First-principles data

compound & space group & case & method & DOS near E$_{F}$ (about ±0.4 eV) [states/eV per atom] \\
\hline
cubic Ba$_{3}$MgO & Pm$\bar{3}$m & Li substituting for Mg, 1 in every 8 substituted & DFT (LDA) & 0.882 \\
monoclinic ZrNbSn$_{2}$S$_{8}$ & Pm & Al substituting for Sn (site 2 of 2), 1 in every 8 substituted & HSE06+D3(BJ) & 0.149 \\